{"compound": "NaO", "space_group": "P63/mmc", "method": "HSE06@PBE", "calculated minimum direct energy gap [eV]": 3.889}
{"compound": "C6H9FO4", "space_group": "P212121", "system": "at 2 GPa", "method": "revM06", "calculated minimum direct energy gap [eV]": 8.016}
{"compound": "K2PtCl6", "space_group": "P4/mnc", "method": "PBEsol", "calculated minimum direct energy gap [eV]": 1.739}
{"compound": "monoclinic C10H10F6IN2P", "space_group": "C2/m", "system": "-1.5% (100) biaxial strain, out-of-plane dimension fixed", "method": "CAM-B3LYP", "calculated minimum direct energy gap [eV]": 7.763}
{"compound": "hexagonal CsScS2", "space_group": "P63/mmc", "system": "1.5 GPa", "method": "vdW-DF3-opt2", "calculated minimum direct energy gap [eV]": 2.460}
{"compound": "rhombohedral Pb2GeBr6", "space_group": "R-3m", "method": "MGGAC", "calculated minimum direct energy gap [eV]": 2.658}
{"compound": "tetragonal Cd2OSe", "space_group": "I-42d", "method": "revM06", "calculated minimum direct energy gap [eV]": 2.263}
{"compound": "rhombohedral Hg3BeTe4", "space_group": "R3m", "method": "HSE06", "calculated minimum direct energy gap [eV]": 0.440}
{"compound": "scheelite hafnium germanate", "method": "r2SCAN+rVV10", "calculated minimum direct energy gap [eV]": 5.006}
{"compound": "cubic CdSc2O4", "space_group": "Fd-3m", "system": "4 GPa", "method": "evGW@r2SCAN", "calculated minimum direct energy gap [eV]": 5.176}
{"compound": "triclinic CsGeTaS5", "space_group": "P-1", "system": "+3.6% (001) biaxial strain, out-of-plane dimension fixed", "method": "HSE06", "calculated minimum direct energy gap [eV]": 2.059}
{"compound": "SrHfSe3", "space_group": "Amm2", "system": "on the lattice of BaHfSe3", "method": "HSE06", "calculated minimum direct energy gap [eV]": 1.482, "optical transition energy (median) [eV]": 4.230}
{"compound": "SnGe4Te5", "space_group": "Cm", "system": "+1% uniaxial strain along [100]", "method": "PBEsol", "calculated minimum direct energy gap [eV]": 0.355}
{"compound": "tetragonal Ag5HCl4", "space_group": "I4/mmm", "system": "at the lattice parameters of Na5HCl4", "method": "PBE0", "calculated minimum direct energy gap [eV]": 2.958}
{"compound": "monoclinic Tl2SiS3", "space_group": "C2/m", "system": "at the lattice parameters of Cs2SiS3", "method": "HSE06", "calculated minimum direct energy gap [eV]": 3.374, "experiment": "unstrained Tl2SiS3 (P-1): band gap = 2.6 eV"}
{"compound": "SrAg2SeTe", "space_group": "P3m1", "system": "-3% biaxial strain in the (10-10) plane", "method": "r2SCAN-L", "calculated minimum direct energy gap [eV]": 0.678}
{"compound": "monoclinic XeC2O4F2", "space_group": "C2/m", "method": "HSE06+D3(BJ)", "calculated minimum direct energy gap [eV]": 4.923}
{"compound": "rhombohedral MgCdC2N4", "space_group": "R-3m", "system": "at the lattice parameters of MgZnC2N4", "method": "DD-r2SCANH", "calculated minimum direct energy gap [eV]": 5.571}
{"compound": "monoclinic C4H6N6S3", "space_group": "C2/c", "method": "r2SCANh", "calculated minimum direct energy gap [eV]": 2.752}
{"compound": "monoclinic Mg6STeSe4", "space_group": "C2/m", "method": "HSE06", "calculated minimum direct energy gap [eV]": 2.404}
{"compound": "SnGeSSe3", "space_group": "P3m1", "system": "+2.4% biaxial strain in the (0001) plane", "method": "HSE12s", "calculated minimum direct energy gap [eV]": 1.128}
{"compound": "trigonal HfSn2PtS8", "space_group": "P3m1", "system": "+3.6% (0001) biaxial strain", "method": "HSE06", "calculated minimum direct energy gap [eV]": 2.018, "optical transition energy (median) [eV]": 5.138}
{"compound": "Gd2S3-type yttrium(III) oxide", "space_group": "Pnma", "system": "+1.6% (001) biaxial strain", "method": "mBJ", "calculated minimum direct energy gap [eV]": 4.085, "experiment": "unstrained Y2O3 (Ia-3): band gap = 5.7 eV"}
{"compound": "tetragonal CuZnHgBSe4", "space_group": "I-4", "system": "under uniaxial strain of -0.5% in the [100] direction", "method": "rSCAN", "calculated minimum direct energy gap [eV]": 0.580}